r2SCAN predicts that AlLa2Si (Pmc21, #26) has an energy of formation of -0.66 eV/atom.
r2SCAN gives AgPt2S4 (P2/m, #10) an energy of formation of -0.40 eV/atom.
r2SCAN predicts that Ca3CuIn3Ge2 (P-62m) has an energy of formation of -0.56 eV/atom.
r2SCAN gives ordered SrZr0.25Ti0.75O3 (P4/mmm, #123) an energy of formation of -3.45 eV/atom.